| Formula | Space group | Functional | Resistivity times mean free path, ρλ (along c) [10⁻¹⁶ Ω m²] |
|---|---|---|---|
| CuLaSr2 | #99 | r²SCAN | 19.04 |